First-principles data

r2SCAN predicts that Mn2WTa3 (P4/mmm) has an imaginary part of the dielectric constant due to interband transitions at 3 eV of 24 and an imaginary part of the dielectric constant due to interband transitions at 5 eV of 17.

r2SCAN gives Li2DyYS4 (P2/m) a CBM effective mass of 0.49 m₀.

r2SCAN gives GaAu3Mn (Cmcm) a distance between the nearest gold and gallium atoms of 2.74 Å, a distance between the nearest manganese and gold atoms of 2.76 Å and an Au–Au nearest-neighbor distance of 2.79 Å.

r2SCAN predicts that AuPd3Ta (C2/m) has a V_zz(Ta) of 10.2 ×10²¹ V/m², an EFG asymmetry parameter η at the Ta site of 0.60, a size of the Ta NMR quadrupolar coupling C_Q of 785 MHz and a highest Ta NQR frequency of 162 MHz.

r2SCAN predicts that Nb2LaO6 (C2/m) has a CIELAB lightness L* of 43, a CIE 1976 a* coordinate of 2, a colour coordinate b* of 7 and a C* of 7.

r2SCAN predicts that RhSc2Y (Cmcm) has a cell volume per atom of 23.2 A^3/atom.

r2SCAN gives MoGdN3 (C2/c) a V_zz(Mo) of 6.77 ×10²¹ V/m², an EFG asymmetry parameter η at the Mo site of 0.48, a size of the Mo NMR quadrupolar coupling C_Q of 3.60 MHz and a highest Mo NQR frequency of 1.04 MHz.

r2SCAN gives Al2Mg6Ba (P4/mmm) a hyperbolic spectral bandwidth Δ(ħω) of 0.00 eV and an average interband contribution to Im(ε) in the 800–2500 nm range of 40.

r2SCAN predicts that Au2AgPdLa4 (R-3m) has a cell volume per atom of 26.5 A^3/atom.

HSE06 predicts that C18H12BeN2O2S2 (Aea2) has a calculated band gap of 3.11 eV.

r2SCAN gives InAuAg4 (C2/m) a heat of formation of -0.08 eV/atom.

r2SCAN gives Cu4Pd4Mn (I4/mmm) a slope of ln(magnetic moment) vs. ln(volume) of 0.25 and a B of 162 GPa.

r2SCAN+rVV10 gives SnTiSe4 (P2/m) a K_0 of 34 GPa.

r2SCAN+rVV10 gives C3H9Cl3GaOP (Cc) an electron effective mass for density of states calculations of 0.74 m₀, an effective conduction band density of states (300 K) of 1.6e+19 cm⁻³, an energy separation between the two lowest conduction bands of 0.42 eV, a m_h* of 11 m₀, a hole DOS effective mass of 8.3 m₀ and an effective density of states in the valence band at 300 K of 6e+20 cm⁻³.

r2SCAN gives Mo2NiPt8 (C2/m) a Mo 4d contribution to N(E_F) in states per eV per Mo atom of 1.13, a Ni 3d contribution to N(E_F) in states per eV per Ni atom of 0.98 and a Pt 5d contribution to N(E_F) in states per eV per Pt atom of 0.72.

r2SCAN predicts that CuRh2Mn (P4/mmm) (remark: metallic, and in good metals electrons carry most of the heat) has a ratio of bulk to shear moduli (K/G) of 2.44, a compressional wave velocity of 5.34 km s⁻¹, a shear wave velocity of 2.75 km s⁻¹, a Debye sound velocity v_D of 3.08 km s⁻¹, a θ_D of 388 K and a κ_L,min of 1.1 W/(m K).

r2SCAN predicts that In2ZnNi2 (Immm) has a ħω_p of 6.26 eV, an rms band velocity at the Fermi level of 7.23 ×10⁵ m/s, an electrical resistivity times electron MFP of 9.76 ×10⁻¹⁶ Ω m², a minimum unscreened plasma frequency of 4.80 eV, a Drude plasma energy (maximum over directions) of 7.10 eV and a resistivity scaling figure of merit ρλ for the best axis of 7.54 ×10⁻¹⁶ Ω m².

HSE06 predicts that NiMgAgCl6 (C2/c) has a calculated band gap of 0.56 eV.

r2SCAN gives Cu8NiCa3 (R-3m) a Ca 3d contribution to N(E_F) in states per eV per Ca atom of 0.39, a Ni 3d contribution to N(E_F) in states per eV per Ni atom of 0.68 and a Cu 3d contribution to N(E_F) in states per eV per Cu atom of 0.11.

r2SCAN predicts that NaAcCd2O4 (I4/mmm) has a distance between the nearest sodium and oxygen atoms of 2.37 Å, a distance between the nearest cadmium and oxygen atoms of 2.44 Å and a distance between the nearest actinium and oxygen atoms of 2.45 Å.

r2SCAN gives potassium aurate (Pmmm) an average partial charge on potassium by Bader partitioning of 0.86 e, an average partial charge on gold by Bader partitioning of 1.08 e and an average partial charge on oxygen by Bader partitioning of -0.97 e.

r2SCAN gives BiEu2S4 (Pnma) a V_zz(Bi) of -13.3 ×10²¹ V/m², an EFG asymmetry parameter η at the Bi site of 0.51, a size of the Bi NMR quadrupolar coupling C_Q of 136 MHz and a highest Bi NQR frequency of 22.2 MHz.

r2SCAN+rVV10 gives BaZnBiSb (I4/mmm) a shear modulus of elasticity of 25.2 GPa, an elastic modulus of 62.8 GPa, a ν of 0.25, a mass per unit volume of 7.20 g/cc, a B of 39.9 GPa and a universal elastic anisotropy index of 0.38.

r2SCAN+rVV10 predicts that orthorhombic antiperovskite Ba3SiO has a shear modulus of elasticity of 23.1 GPa, an elastic modulus of 58.8 GPa, a ν of 0.27, a mass per unit volume of 4.99 g/cc, a B of 42.6 GPa and a universal elastic anisotropy index of 0.05.

r2SCAN predicts that Na3P11 (Pbcn) has an electron effective mass for density of states calculations of 2.1 m₀, an effective conduction band density of states (300 K) of 7.8e+19 cm⁻³, an energy separation between the two lowest conduction bands of 0.00 eV, a m_h* of 4.6 m₀, a hole DOS effective mass of 5.1 m₀ and an effective density of states in the valence band at 300 K of 2.9e+20 cm⁻³.

r2SCAN predicts that CoV12Si3 (Pmmm) has an average partial charge on vanadium by Bader partitioning of 0.50 e, an average partial charge on cobalt by Bader partitioning of -1.55 e and an average partial charge on silicon by Bader partitioning of -1.49 e.

r2SCAN predicts that NbTi2Si2 (P4/mbm) has a V_zz(Ti) of -1.54 ×10²¹ V/m², an EFG asymmetry parameter η at the Ti site of 0.10, a size of the Ti NMR quadrupolar coupling C_Q of 9.21 MHz, a highest Ti NQR frequency of 1.97 MHz, a V_zz(Nb) of 0.37 ×10²¹ V/m² and an EFG asymmetry parameter η at the Nb site of 0.00.

HSE06 predicts that PbRb3F7 (Cm) has a calculated smallest valence-to-conduction band separation at the same k-point of 5.07 eV, a calculated SOC-corrected band gap of 4.98 eV and a calculated smallest same-k valence-to-conduction gap with SOC of 5.10 eV.

r2SCAN predicts that NbTi5 (Cmmm) has a cell volume per atom of 17.7 A^3/atom.

r2SCAN gives Sr2Ag5Zn5 (Pmmm) a mean Bader basin volume V_Bader of Sr of 19.2 Å³, a mean Bader basin volume V_Bader of Ag of 21.7 Å³ and a mean Bader basin volume V_Bader of Zn of 18.4 Å³.

r2SCAN predicts that Sn6AuPt (C2/m) has a mean Bader basin volume V_Bader of Pt of 26.0 Å³, a mean Bader basin volume V_Bader of Au of 26.9 Å³ and a mean Bader basin volume V_Bader of Sn of 27.0 Å³.

r2SCAN gives the 99Ru Mössbauer spectrum of TaRu6In5 (Cmmm) a mean IS (vs. metallic Ru) of -0.65 mm/s.